Simulation summary

orthorhombic Y7Fe2Se2 (Imm2) / r²SCAN (remark: metallic, and in good metals electrons carry most of the heat) / K/μ 1.70 / compressional wave velocity 4.45 km/s / v_t 2.55 km/s / mean sound velocity v_m 2.84 km/s / Debye temperature (Θ_D) 288 K / theoretical minimum κ_L 0.62 W/m-K
C8H18N3S3V (P21) / r²SCAN+rVV10 shifted to the HSE06 gap / real part of the refractive index for E ∥ b at 589 nm 1.91 / refractive index n at 31° from [100] (λ = 589 nm) 1.93 / refractive index at 32° from [001] at a wavelength of 589 nm 2.11